Within DFT-PBEsol, Lu/Ta co-substituted Pca2₁ ZrO<sub>2</sub> (Lu on 3.12% of cation sites, Ta on 3.12% of cation sites) (zero stress, one Zr<sub>30</sub>LuTaO<sub>64</sub> SQS supercell, best unconstrained minimum-energy path found for switching 32 f.u.) (remark: not checked against measurements) is found to have a ferroelectric switching barrier of 35.5 meV per formula unit.

wurtzite AlN doped with 16.7% B on the cation sites ((0001) epitaxial film, -3% biaxial strain, alloy modeled by one Al<sub>40</sub>B<sub>8</sub>N<sub>48</sub> SQS, polarization reversal of 48 formula units along the lowest path found without constraints) was studied in DFT (LDA) (remark: not checked against measurements), where its ferroelectric switching barrier equals 91.1 meV per formula unit.

wurtzite GaN doped with 16.7% B on the cation sites ((0001) layer under equibiaxial strain of -2%, one Ga<sub>40</sub>B<sub>8</sub>N<sub>48</sub> special quasi-random cell, domain-wall-free polarity inversion through the h-BN-like layered structure) was studied in DFT-r2SCAN (remark: not checked against measurements), where its ferroelectric switching barrier equals 426.4 meV per formula unit and its E<sub>reversed</sub> − E<sub>initial</sub> (dopants fixed in place) equals 5.3 meV per formula unit.

Within r2SCAN+rVV10, wurtzite-type AlN with boron on 8.33% of the cation sites, segregated to every second (0001) plane (zero stress, Al<sub>44</sub>B<sub>4</sub>N<sub>48</sub> supercell, homogeneous polarization switching via the layered hexagonal phase) (remark: not checked against measurements) is found to have a ferroelectric switching barrier of 263.9 meV per formula unit and an E<sub>reversed</sub> − E<sub>initial</sub> (dopants fixed in place) of 0.0 meV per formula unit.

polar Pca2₁ HfO<sub>2</sub> containing Mg on 3.12% of cation sites together with compensating O-site vacancies on 1.56% of O sites ((001) epitaxial film, +1% biaxial strain, alloy modeled by one Hf<sub>31</sub>MgO<sub>63</sub> SQS, polarization reversal of 32 formula units along the lowest path found without constraints) was studied in DFT-r2SCAN (remark: not checked against measurements; the path passes a structure below both polar states), where its ferroelectric switching barrier equals 34.7 meV per formula unit.

polar Pca2₁ Hf<sub>0.5</sub>Zr<sub>0.5</sub>O<sub>2</sub> containing Ca on 3.12% of cation sites together with compensating O-site vacancies on 1.56% of O sites ((111) epitaxial film, 0% biaxial strain, alloy modeled by one Zr<sub>16</sub>Hf<sub>15</sub>CaO<sub>63</sub> SQS, polarization reversal of 32 formula units along the lowest path found without constraints) was studied in DFT-PBEsol (remark: not checked against measurements), where its ferroelectric switching barrier equals 42.3 meV per formula unit.

Within DFT (LDA), polar orthorhombic (Pca21) HfO2 with Pb on 3.12% of the cation sites and compensating vacancies on 1.56% of the O sites (stress-free, one quasi-random Hf31PbO63 cell, uniform polarization reversal through the tetragonal structure) (remark: not checked against measurements; the tetragonal structure is no minimum here, so the path may pass by others) is found to have a ferroelectric switching barrier of 77.5 meV per formula unit, an E<sub>reversed</sub> − E<sub>initial</sub> (dopants fixed in place) of 40.8 meV per formula unit and a P<sub>s</sub> along c (ΔP/2) of 52.0 μC/cm2.

polar Pca2₁ ZrO<sub>2</sub> containing Sr on 3.12% of cation sites together with compensating O-site vacancies on 1.56% of O sites (ε = -2% (biaxial), (111) film, Zr<sub>31</sub>SrO<sub>63</sub> SQS supercell, uniform P reversal, spacer and polar layers trading places) was studied in r2SCAN+rVV10 (remark: not checked against measurements), where its ferroelectric switching barrier equals 41.3 meV per formula unit, its E<sub>reversed</sub> − E<sub>initial</sub> (dopants fixed in place) equals 33.4 meV per formula unit, its P<sub>s</sub> along c (ΔP/2) equals 51.1 μC/cm2 and its spontaneous polarisation normal to the film surface, P<sub>s</sub>,⊥ equals 30.5 μC/cm2.

wurtzite GaN with 16.7% Ca and 16.7% Si on the cation sublattice (unstressed, one Ga<sub>32</sub>Ca<sub>8</sub>Si<sub>8</sub>N<sub>48</sub> SQS, uniform polarity inversion across the flat-layer hexagonal state) was studied in DFT (LDA) (remark: not checked against measurements), where its ferroelectric switching barrier equals 388.2 meV per formula unit, its E<sub>reversed</sub> − E<sub>initial</sub> (dopants fixed in place) equals -2.7 meV per formula unit and its P<sub>s</sub> along c (ΔP/2) equals 129.7 μC/cm2.

Within r2SCAN+rVV10, wurtzite AlN doped with Hf (18.8% of cation sites), charge-compensated by cation vacancies (6.25% of cation sites) (zero stress, one Al<sub>36</sub>Hf<sub>9</sub>N<sub>48</sub> SQS supercell, best unconstrained minimum-energy path found for switching 48 f.u.) (remark: not checked against measurements) is found to have a ferroelectric switching barrier of 53.1 meV per formula unit.

Within HSE06 on r2SCAN+rVV10 geometries, O-doped wurtzite Al<sub>0.75</sub>Sc<sub>0.25</sub>N with O on 12.5% of anion sites and charge-compensating vacancies on 4.17% of cation sites (unstressed, one Al<sub>34</sub>Sc<sub>12</sub>N<sub>42</sub>O<sub>6</sub> SQS, uniform polarity inversion across the flat-layer hexagonal state) (remark: not checked against measurements) is found to have a ferroelectric switching barrier of 120.0 meV per formula unit.

Within DFT-PBEsol, w-GaN with Zn at 6.25% of the metal sites and charge-balancing vacancies at 2.08% of the N sites (unstressed, one Ga<sub>45</sub>Zn<sub>3</sub>N<sub>47</sub> SQS, uniform polarity inversion across the flat-layer hexagonal state) (remark: not checked against measurements) is found to have a ferroelectric switching barrier of 421.2 meV per formula unit and an E<sub>reversed</sub> − E<sub>initial</sub> (dopants fixed in place) of 10.6 meV per formula unit.

Within DFT (LDA), titanium-doped ZrO<sub>2</sub> in the polar Pca2_1 phase, Ti on 6.25% of cation sites (ε = -3% (biaxial), (001) film, Zr<sub>30</sub>Ti<sub>2</sub>O<sub>64</sub> SQS supercell, uniform P reversal, spacer and polar layers trading places) (remark: not checked against measurements) is found to have a ferroelectric switching barrier of 40.9 meV per formula unit, an E<sub>reversed</sub> − E<sub>initial</sub> (dopants fixed in place) of 0.0 meV per formula unit and a P<sub>s</sub> along c (ΔP/2) of 66.3 μC/cm2.

Within DFT (LDA), polar Pca2₁ Hf<sub>0.5</sub>Zr<sub>0.5</sub>O<sub>2</sub> containing Ba on 6.25% of cation sites together with compensating O-site vacancies on 3.12% of O sites (zero stress, one Hf<sub>15</sub>Zr<sub>15</sub>Ba<sub>2</sub>O<sub>62</sub> SQS supercell, best unconstrained minimum-energy path found for switching 32 f.u.) (remark: not checked against measurements; the path passes a structure below both polar states) is found to have a ferroelectric switching barrier of 21.9 meV per formula unit.

Within DFT-r2SCAN, Y/Nb co-substituted Pca2₁ ZrO<sub>2</sub> (Y on 12.5% of cation sites, Nb on 12.5% of cation sites) (zero stress, one Zr<sub>24</sub>Y<sub>4</sub>Nb<sub>4</sub>O<sub>64</sub> SQS supercell, best unconstrained minimum-energy path found for switching 32 f.u.) (remark: not checked against measurements) is found to have a ferroelectric switching barrier of 9.9 meV per formula unit.

Lu/Ta co-substituted Pca2₁ HfO<sub>2</sub> (Lu on 12.5% of cation sites, Ta on 12.5% of cation sites) (unstressed, a single quasi-random Hf<sub>24</sub>Lu<sub>4</sub>Ta<sub>4</sub>O<sub>64</sub> supercell, uniform P reversal in which polar and spacer layers trade places) was studied in DFT-r2SCAN (remark: not checked against measurements; another path to the same state is lower), where its ferroelectric switching barrier equals 47.2 meV per formula unit.